{"formula": "amorphous InGaZnO4 of low density (4.75 g/cm³)", "case": "O atom (neighbours Zn at 2.01 Å (which has 4 O), Ga at 2.02 Å (3 O), In at 2.21 Å (5 O), In at 2.21 Å (4 O); 2.51 Å from the defect) at an O vacancy (charge 0; the missing O was bonded to 2 In and 1 Ga; nearest metals Ga at 1.4 Å, In at 1.7 Å, In at 2.3 Å, Ga at 3.3 Å and Zn at 3.8 Å)", "xc": "HSE06 on r2SCAN geometries", "remark": "such values missed their lab check; a learned potential made the glass", "electric quadrupole coupling constant C_Q of the O-17 nucleus [MHz]": 2.87, "η_Q": 0.66}
{"formula": "a-SiO2 (4.1 F/nm²)", "case": "etch step (*O)SiF3 + HF(g) + NH3(g) → *OH + NH3(g) + SiF4(g) (HF breaking the last Si-O back bond, with NH3 as the proton's relay; once the site has reacted with 1 HF), Si site, reactant r(Si-F) = 1.56, 1.57, 1.57 Å and r(Si-O) = 1.61 Å, rupture of the 1.61 Å bond, A_cell = 1.45 nm²", "xc": "RPBE//r2SCAN+rVV10", "remark": "not checked against measurements; one patch of a glass that a learned potential made; one site of one small amorphous model; the surface is metastable, as it has a lower form", "ΣE(isolated products) − ΣE(isolated reactants) [eV]": -0.62, "net energy change from separated reactants to separated products at the best site located [eV]": -0.63, "reaction energy before product desorption (relative to isolated reactants) [eV]": -0.86, "ΔE_des for removal of both gas-phase products [eV]": 0.24}
{"formula": "HfO2 (Pca2₁)", "case": "(011) thin film, -1% epitaxial strain, lowest unconstrained path found for ferroelectric switching of 32 f.u.", "xc": "LDA", "remark": "not checked against measurements", "ferroelectric switching barrier [meV per formula unit]": 36.5}
{"formula": "Ru(0001) with a terrace Cl coverage of 4.0 nm⁻²", "case": "etch step *RuO2 + *Cl → RuO2Cl(g) (the Ru is an adatom, and takes Cl from the terrace), 1.01 nm² surface cell", "xc": "r2SCAN+rVV10", "remark": "not checked against measurements; the open-shell product is less sure", "energy change of reaction through to fully separated products [eV]": 5.36, "energy change on desorption of the gaseous product [eV]": 4.76, "E_des of the product from its lowest-energy adsorbed state found [eV]": 4.90}